Simulation summary

crystal & space group & method & electronic density of states near the Fermi level (within about 0.4 eV) [states/eV per atom] \\
\hline
ZrTi$_{2}$FeNi$_{2}$ & #11 & DFT (PBE) & 0.738 \\